First-principles data

## tetragonal Ga4Ir5Ni [P4/mmm]
r2SCAN results
bare conduction-electron plasma energy Ep: 4.14 eV
smallest principal Drude plasma energy ħω_p: 3.18 eV
lowest plasmon energy: 20.27 eV
αs (opaque sample): 44 %
luminous transmittance T_lum for a 10 nm thin film: 21 %
spectral width of the indefinite-permittivity range: 0.00 eV

## orthorhombic Ga5Pd2Y [Immm]
r2SCAN results
shear elastic modulus: 32.2 GPa
E: 87.6 GPa
Poisson's coefficient ν: 0.36
ρ_calc: 7.66 g/cm3
K: 105 GPa
elastic anisotropy index Aᵁ: 0.35